{"compound": "ordered Sn0.75Ge0.25", "space_group": "P-4m2", "method": "DFT-PBEsol", "remark": "metallic, and in good metals electrons carry most of the heat; the lattice part leaves out scattering by electrons, so may be too high", "electronic thermal conductivity by Wiedemann Franz at 300 K (PBEsol + spin-orbit coupling) [W/(m K)]": 32.00, "mean lattice thermal conductivity at 300 K [W/(m K)]": 13.66, "lattice thermal conductivity across the c axis at 300 K [W/(m K)]": 13.79, "lattice thermal conductivity along the c axis at 300 K [W/(m K)]": 13.42, "mean lattice thermal conductivity at 300 K with a single isotope of each element [W/(m K)]": 14.26}